formula & symmetry & method & result \\
\hline
WMoRuPt & Pmmm & r2SCAN & incompressibility 315 GPa \\
MgLiRbBr$_4$ & P2$_1$/m, monoclinic & r2SCAN+rVV10 & hole effective mass along b 0.60 mₑ; hole effective mass m$_h$* at 2° from [100] 7.4 mₑ; effective hole mass along a direction tilted 2° from the normal to the a–b plane 43 mₑ \\
BiGaIn$_{14}$ & P4/mmm, tetragonal & r2SCAN & resistivity × MFP, worst axis 11.5 ×10⁻¹⁶ Ω m² \\
PtYBa & P4/nmm, tetragonal & r2SCAN & Drude plasma frequency 3.11 eV; √⟨v_F²⟩ 3.21 ×10⁵ m/s; product of resistivity and mean free path 17.2 ×10⁻¹⁶ Ω m²; lowest Drude plasma frequency 3.01 eV; maximum plasma energy ħω_p 3.31 eV; ρλ product along the best axis 14.9 ×10⁻¹⁶ Ω m² \\
Pd$_2$CuK$_3$F$_9$ & C2/m, monoclinic & r2SCAN+U & Cu–F nearest-neighbor distance 1.89 Å; Pd–F nearest-neighbor distance 2.13 Å; K–F nearest-neighbor distance 2.81 Å \\
Al$_8$Au$_3$Y$_3$ & C2/m, monoclinic & r2SCAN & interband ε$_2$ at 0.5 eV 65; interband ε$_2$ at 0.75 eV 53; interband ε$_2$ at 1 eV 38; interband ε$_2$ at 1.25 eV 33; interband ε$_2$ at 1.5 eV 28; interband ε$_2$ at 2 eV 24 \\
Pt$_3$BaGeP & Cmcm, orthorhombic & r2SCAN & real relative permittivity (n² − k²) at 633 nm 5.6; Im(ε) at 633 nm 15 \\
Ca$_4$GeI$_4$ & C2/m, monoclinic & r2SCAN+rVV10 & calculated E$_g$ 0.78 eV \\
Co$_3$La$_2$BaO$_9$ & Cm, monoclinic & HSE06 & calculated lowest direct bandgap 0.35 eV \\
Hf3CuZn12 & P4/mmm & r2SCAN & reflectance (λ = 450 nm) 50 %; reflectance (λ = 550 nm) 54 %; reflectance (λ = 633 nm) 64 %; reflectance (λ = 650 nm) 63 % \\
AlRu$_2$P & Cmcm, orthorhombic & r2SCAN & number of electrons in occupied 4d states per Ru atom 7.4; DOS-weighted average of E − E$_F$ over occupied Ru 4d states -3.34 eV; number of electrons in occupied 3p states per Al atom 2.0; DOS-weighted average of E − E$_F$ over occupied Al 3p states -4.73 eV; number of electrons in occupied 3p states per P atom 3.2; DOS-weighted average of E − E$_F$ over occupied P 3p states -6.02 eV \\
CsLiCdF4 & P21/m & r2SCAN & r2SCAN E$_g$ w/o SOC 5.23 eV \\